Simulation summary

Measurements on ZnO (P63mc) find a = 3.24, c = 5.18 Å (298 K) and a density of 5.675 g/cm³ (zincite, 298 K, theoretical, from X-ray diffraction).
Q: What does DFT-PBE give for wurtzite ZnO?
A: The lattice parameter a is 3.287 Å, the unit-cell edge length c is 5.306 Å, the ρ_calc is 5.444 g/cm³, the average nearest-neighbour interatomic distance is 2.003 Å and the shortest Zn–X distance (X any atom) is 2.003 Å.

Task: estimate the DFT-r2SCAN result for Fe3Pt2Ni3 (Pmmm).
Answer: electronic density of states near the Fermi level (within about 0.2 eV) 0.515 states/eV per atom, spin polarisation in the vicinity of the Fermi level -42.10 % and maximum local spin moment 3.174 μ_B